Computed values

Q: What does r2SCAN give for W on the Ru site at the coincidence interface between RuAl(110) and Ti-terminated TiN(111) (one solute atom per 1.64 nm², matched at 13:21 surface cells, rotated by 11.3°, TiN strained by 1.7% and -1.2%) (remark: not checked against measurements; an idealized interface, with no sites tried inside the TiN)?
A: The E_seg at the most stable segregation site, relative to a substitutional site in bulk RuAl (negative if bound) is 0.04 eV.

Task: estimate the LAK on r2SCAN geometries result for an H atom (neighbours Zn at 1.57 Å (which has 4 O); nearest O at 2.74 and 2.77 Å) at interstitial H (charge -1; as H on metal; nearest metals Zn at 1.6 Å, Ga at 2.9 Å, In at 3.0 Å, Zn at 3.0 Å and In at 3.5 Å) in a-InGaZnO (In:Ga:Zn = 2:1:2) (remark: such values missed their lab check, which had only other elements; a learned potential made the glass; usually not the lowest form at this charge).
Answer: ²H QCC (C_Q) 0.064 MHz and EFG asymmetry parameter η 0.03

Task: estimate the LAK ΔSCF on r2SCAN geometries result for an In atom (with a share of the trapped electrons; neighbours O at 2.12 and 2.16 Å; H at 1.82 Å; nearest metal In at 2.86 Å; 1.44 Å from the defect) at an O vacancy holding one H (charge -1; as H on metal; the missing O was bonded to 3 In; nearest metals In at 1.4 Å, In at 2.2 Å, In at 2.6 Å, In at 3.6 Å and Ga at 3.8 Å) in a-InGaZnO (In:Ga:Zn = 4:1:1) (remark: not checked against measurements; a learned potential made the glass; metals trap two of the electrons, and in HSE06 such forms are almost never as stable as charge +1; includes a lasting rearrangement of the glass; without the cell's charged background, about 0.2 eV higher per unit of positive charge).
Answer: In 3d core-level binding energy shift relative to the In average in the defect-free film 0.07 eV

Q: What does r2SCAN+rVV10 give for the polar Pca2₁ phase of HfO2 with 12.5 cat.% Sc and 6.25 cat.% W (stress-free, one quasi-random Hf26Sc4W2O64 cell)?
A: The mass density ρ is 9.786 g/cm3 and the effective polar-mode frequency is 306 1/cm.

Task: estimate the rev-vdW-DF2 on r2SCAN+rVV10 geometries result for the reaction Si-O + HBr → Si-Br + H-O of one molecule with one Si-O bond in H-free amorphous silicon oxycarbide with 9 at.% C (Si42C10O64 model) (at one 1.67 Å bond picked for a low product, with the attacked Si bonded to 4 O, and the leaving O to 2 Si at an angle of 133° to the bond) (remark: not checked against measurements; the glass is a bond-switching model).
Answer: ΔE(free molecule + empty glass → pre-reaction complex) -0.50 eV

Task: estimate the r2SCAN+rVV10 result for the etch step (*O)3SiF + CF2(g) → (*O)2SiF-CF2-*O (CF2 inserting into the Si-O back bond) on amorphous SiO2 with a surface OH density of 4.1 nm⁻² (at a site with one Si that starts bonded to F at 1.58, O at 1.60, O at 1.61 and O at 1.63 Å, whose 1.60 Å bond breaks, 1.45 nm² cell) (remark: one patch of a glass that a learned potential made; one site of one small amorphous model; the reference surface relaxed to a lower form; the surface is metastable, as it has a lower form).
Answer: barrier ZPE correction (referenced to the adsorbed initial state) 0.03 eV, zero-point energy correction to the TS energy with respect to the isolated reactants 0.08 eV, ZPE correction to E_ads (before reaction) 0.04 eV and zero-point energy difference, product minus isolated reactants 0.11 eV

Q: What does rev-vdW-DF2 give for an isolated B adatom on the bare MgO(100) surface (remark: not checked against measurements)?
A: The adatom binding energy relative to the free atom (negative = bound) is -2.513 eV.

Q: What does LDA give for a bilayer of MoSSe (Se-Mo-S from the bottom) on MoSSe (S-Mo-Se from the bottom) midway between AbA BcB and AbA CaC stacking (under a vertical pressure of 2 GPa, sites lettered from the bottom, anions in capitals) (remark: not checked against measurements)?
A: The generalised stacking-fault enthalpy measured from the AbA BcB registry is 31.95 meV per unit cell and the interlayer gap Δz between the interfacial atomic planes is 3.029 Å.

Task: estimate the r2SCAN+rVV10 result for the band of the antisymmetric Ge-Cl stretch of Cl bonded to Ge (2 modes per cell) at the reacting site after the step GeCl4(g) → GeCl3* + Cl* (at two bonded surface atoms (bare Si and bare Si)) on otherwise H-saturated Si(110) surface (1.3 nm² cell) (remark: the product may have lower forms).
Answer: average bond length for the stretching mode 2.162 Å and longitudinal interatomic force constant (Cartesian IFC) of the bond 12.3 eV/Å²

Task: estimate the r2SCAN result for an O atom (bonded to 3 Ga; 2.46 Å from the defect) at interstitial H (charge -1; as a hydroxyl; nearest metals Ga at 2.4 Å, Ga at 2.5 Å, Ga at 2.5 Å, Ga at 2.7 Å and Ga at 2.8 Å) in amorphous In-Ga oxide (In:Ga = 1:5) (remark: not checked against measurements; a learned potential made the glass; metals trap two of the electrons, and in HSE06 such forms are almost never as stable as charge +1; without the cell's charged background, about 0.2 eV higher per unit of positive charge; with the core hole its sign may differ).
Answer: initial-state contribution to the O 1s binding energy shift from the average over O atoms in the defect-free film 0.18 eV and initial-state O 1s core-level shift (CLS) from the same atom's binding energy in the pristine structure 0.10 eV

Task: estimate the rev-vdW-DF2 result for the Co(CH2CHCH2)(CO)3* → Co(CH2CHCH2)(CO)2* + CO* step on a mixed Co/Si-terminated CoSi(100) slab carrying 6.4 co-adsorbed Cl per nm² (1.56 nm² cell) (remark: this method missed its lab check on clean surfaces' barriers; the surface itself rearranges; the layer rearranges into a higher form than its reference, and a lower one may exist; the barrier may be too high, as the path starts above the reactants' lowest state; the saddle has no imaginary mode on a rigid slab).
Answer: forward activation barrier from the adsorbed reactant 1.05 eV

Task: estimate the r2SCAN+rVV10 result for polar orthorhombic (Pca21) HfO2 with Ba on 6.25% of the cation sites and compensating vacancies on 3.12% of the O sites ((001) film at 0% biaxial strain, one quasi-random Hf30Ba2O62 cell, uniform polarization reversal with oxygen crossing the cation planes, through Pbcm) (remark: not checked against measurements).
Answer: polarisation switching barrier 141.4 meV per formula unit, E_reversed − E_initial (dopants fixed in place) 0.0 meV per formula unit and spontaneous polarisation along c, taken as half the switched charge 61.1 μC/cm²

Q: What does r2SCAN give for F-43m 3C-SiC with 1.56% Zn occupancy of the C site (7.6×10²⁰ cm⁻³) (periodic array of neutral dopants, at the undoped r2SCAN lattice, no spin-orbit coupling) (remark: not checked against measurements)?
A: The calculated shift in bandgap energy from the undoped to the doped crystal (host-like band edges) is 0.141 eV.

Q: What does rev-vdW-DF2 give for W5 cluster adsorbed on graphene (unreacted with the surface) (remark: the same calculation in r2SCAN+rVV10 missed its lab check; the flat form isn't level)?
A: The heaped or upright form energy, taken relative to the flat-lying form is -2.70 eV.

Q: What does ωB97M-V/C-PCM//B3LYP-D4 give for the aqueous SiF3-N(CH3)2 + H3PO4 reaction (Si–N cleavage, SiCN cluster model) (3 further explicit waters, etchant at 1 mol/L, associative path) (remark: this method missed its lab check; another path, with a much lower barrier, may be taken instead; rough, as its top isn't a saddle; ωB97M-V's Si-N barriers are far below those from measured etch rates)?
A: The Gibbs free energy barrier at 25 °C (largest rise from the reactants or any preceding minimum) is 70.8 kJ/mol and the lg(k/s⁻¹) per bond from Eyring theory at 25 °C and c(etchant) = 1 mol/L is 0.4.

Q: What does rev-vdW-DF2 give for the reaction MoBr4* → MoBr3* + Br* on Si-terminated Mo3Si(110) precovered with 14.8 H per nm² (1.35 nm² cell) (remark: the layer rearranges into a higher form than its reference, and a lower one may exist)?
A: The Mo-Br bond length in the transition state (breaking bond) is 3.01 Å, the imaginary frequency of the transition state (magnitude, rigid slab) is 66 1/cm, the net Bader charge of the adsorbate at the transition state is -1.10 e and the ZPE difference between transition state and initial state is -0.01 eV.